DFT results

Within r2SCAN, the (100) surface of SrPd2Au4 (space group I4/mmm) (7.0 Å film) is found to have a mean nearest-neighbour distance of 2.782 angstrom, an extent of the slab's atomic coordinates along the surface normal of 5.994 angstrom and a minimum distance between any two atoms of 2.672 angstrom.

a tetragonal Co5Ta4(100) slab (space group I4/mmm) (12.0 Å film) was studied in PBEsol, where its mean nearest-neighbour distance equals 2.476 angstrom, its extent of the slab's atomic coordinates along the surface normal equals 11.02 angstrom and its minimum distance between any two atoms equals 2.436 angstrom.

Within r2SCAN, an orthorhombic AgPSe(100) slab (space group Pnma) (6.1 Å film) is found to have a mean nearest-neighbour distance of 2.290 angstrom, an extent of the slab's atomic coordinates along the surface normal of 4.188 angstrom and a minimum distance between any two atoms of 2.233 angstrom.

A (110)-oriented slab of IrMnTi4 (about 8 Å thick, with Pt for the outermost Ir) was studied in PBEsol, where its mean nearest-neighbour distance equals 2.510 angstrom, its thickness d from the bottommost to the topmost atom equals 6.462 angstrom and its substituent–host nearest-neighbor distance in the film equals 2.608 angstrom.

Within PBEsol, a trigonal Al3NiCo2(11-20) slab (space group P3m1) (6.7 Å film) is found to have a mean nearest-neighbour distance of 2.353 angstrom, an extent of the slab's atomic coordinates along the surface normal of 5.650 angstrom and a minimum distance between any two atoms of 2.242 angstrom.

The (110) surface of Ho2PdZn (space group P4/mmm) (5.0 Å film) was studied in PBEsol, where its mean nearest-neighbour distance equals 2.835 angstrom, its extent of the slab's atomic coordinates along the surface normal equals 2.627 angstrom and its minimum distance between any two atoms equals 2.807 angstrom.

Within PBEsol, a (10-10) film of Pd2Ga2Al (about 11 Å thick (on the ordered crystal's own axes), with Zn for the outermost Ga) is found to have a mean nearest-neighbour distance of 2.500 angstrom, a thickness d from the bottommost to the topmost atom of 9.534 angstrom and a substituent–host nearest-neighbor distance in the film of 2.515 angstrom.

a tetragonal GaZn2Ti3(110) slab (space group P4/mmm) (4.0 Å film) was studied in r2SCAN, where its mean nearest-neighbour distance equals 2.636 angstrom, its extent of the slab's atomic coordinates along the surface normal equals 2.218 angstrom and its minimum distance between any two atoms equals 2.581 angstrom.

Within r2SCAN, the (100) surface of AgCu3 (space group P4/nmm) (5.5 Å film) is found to have a mean nearest-neighbour distance of 2.497 angstrom, an extent of the slab's atomic coordinates along the surface normal of 4.829 angstrom and a minimum distance between any two atoms of 2.433 angstrom.

The (010) surface of Sc2CoSiGe (space group C2/m) (7.8 Å film) was studied in r2SCAN, where its mean nearest-neighbour distance equals 2.436 angstrom, its extent of the slab's atomic coordinates along the surface normal equals 6.405 angstrom and its minimum distance between any two atoms equals 2.145 angstrom.

Within r2SCAN+D3(BJ), a sheet of Hf3V2S10 (space group C2/m) (1 layer) is found to have a mean nearest-neighbour distance of 2.439 angstrom, a thickness d from the bottommost to the topmost atom of 2.949 angstrom, a lattice constant a of 3.502 angstrom and a unit-cell parameter b of 30.19 angstrom.

a trigonal Si3CGe2(11-20) slab (space group P3m1) (7.3 Å film) was studied in r2SCAN, where its mean nearest-neighbour distance equals 2.125 angstrom, its extent of the slab's atomic coordinates along the surface normal equals 6.683 angstrom and its minimum distance between any two atoms equals 1.812 angstrom.

Within r2SCAN, an orthorhombic Ni2Pd4Ge2Si(010) slab (space group Amm2) (10.9 Å film) is found to have a mean nearest-neighbour distance of 2.395 angstrom, an extent of the slab's atomic coordinates along the surface normal of 9.491 angstrom and a minimum distance between any two atoms of 2.281 angstrom.

The (10-10) surface of ScTiIr (space group P-62m) (15.0 Å film) was studied in r2SCAN, where its mean nearest-neighbour distance equals 2.567 angstrom, its extent of the slab's atomic coordinates along the surface normal equals 14.11 angstrom and its minimum distance between any two atoms equals 2.331 angstrom.

Within PBEsol, a monoclinic PtRu6(100) slab (space group C2/m) (4.4 Å film) is found to have a mean nearest-neighbour distance of 2.515 angstrom, an extent of the slab's atomic coordinates along the surface normal of 3.543 angstrom and a minimum distance between any two atoms of 2.486 angstrom.

The (100) surface of AuSn (space group Pnma) (4.3 Å film) was studied in r2SCAN, where its mean nearest-neighbour distance equals 2.735 angstrom, its extent of the slab's atomic coordinates along the surface normal equals 2.571 angstrom and its minimum distance between any two atoms equals 2.735 angstrom.